Simulation summary

1. orthorhombic TaNb2Al9 in Immm, no. 71: PBEsol electronic density of states near the Fermi level (within about 0.4 eV) 0.179 states/eV per atom
2. Nb2CSn MAX phase in P63/mmc, no. 194, Sb atom occupying a Sn lattice site, x_Sb = 12.5%: PBE electronic density of states near the Fermi level (within about 0.4 eV) 0.485 states/eV per atom
3. trigonal Hf3SSe4Te in P3m1, no. 156, neutral Se-on-S antisite, 36 atoms/cell: PBE electronic density of states near the Fermi level (within about 0.4 eV) 0.138 states/eV per atom
4. rhombohedral GeSc2Se2Te2 in R3m, no. 160, Br atom occupying a Se lattice site (3-fold site), 1-in-8 replacement: rVV10 electronic density of states near the Fermi level (within about 0.4 eV) 0.303 states/eV per atom
5. cubic Nb6AlGa in Pm-3, no. 200: PBEsol electronic density of states near the Fermi level (within about 0.4 eV) 1.254 states/eV per atom, ΔH_mix relative to Nb3Ga (Pm-3n) and Nb3Al (Pm-3n) -3.534 meV atom⁻¹
6. tetragonal RhPt in P4/mmm, no. 123, neutral B at an interstitial site, 32 atoms/cell: r2SCAN electronic density of states near the Fermi level (within about 0.4 eV) 1.503 states/eV per atom
7. NbZrO4 in P-4m2, Si substituting for Nb, under -2.4% of biaxial strain in the (001) plane, 1 in 4: PBE (remark: doubtful) electronic density of states near the Fermi level (within about 0.4 eV) 0.438 states/eV per atom
8. trigonal Sn2S2SeTe in P3m1, no. 156, neutral Se vacancy, 24 atoms/cell: vdW-DF-C09 electronic density of states near the Fermi level (within about 0.4 eV) 0.285 states/eV per atom
9. trigonal PtSTe in P-3m1, no. 164, neutral S-on-Te antisite, 24 atoms/cell: PBE+D3(BJ) electronic density of states near the Fermi level (within about 0.4 eV) 0.382 states/eV per atom
10. Ga4Al2N5P in P3m1: PBEsol electronic density of states near the Fermi level (within about 0.4 eV) 0.052 states/eV per atom
11. VPtSi in F-43m: PBEsol electronic density of states near the Fermi level (within about 0.4 eV) 0.891 states/eV per atom, spin polarisation in the vicinity of the Fermi level 79.18 %, maximum local spin moment 0.975 Bohr magnetons
12. CoNi3Si4 in Pm, Ge substituting for Si (site 3 of 4), 1 in 16: r2SCAN electronic density of states near the Fermi level (within about 0.4 eV) 0.272 states/eV per atom